First-principles data

According to r2SCAN meta-GGA, titanium nitride (TiN) in No. 225 (uniaxial tension along [111] superimposed on a constant hydrostatic pressure of 8 GPa, other stress components relaxed, stress and strain relative to the hydrostatic state) has an interatomic distance of the most elongated Ti-N neighbor pair at 0% strain in tension of 2.098 angstrom, an interatomic distance of the most elongated Ti-N neighbor pair at 1% strain in tension of 2.101 angstrom, an interatomic distance of the most elongated Ti-N neighbor pair at 2.5% strain in tension of 2.107 angstrom, an interatomic distance of the most elongated Ti-N neighbor pair at 5% strain in tension of 2.117 angstrom, an interatomic distance of the most elongated Ti-N neighbor pair at 7.5% strain in tension of 2.128 angstrom and an interatomic distance of the most elongated Ti-N neighbor pair at 10% strain in tension of 2.141 angstrom.